First-principles data

We ran PET-OMat-S (machine-learned potential) on Ta4WC5 (Immm) and found that its bulk modulus is 334 GPa.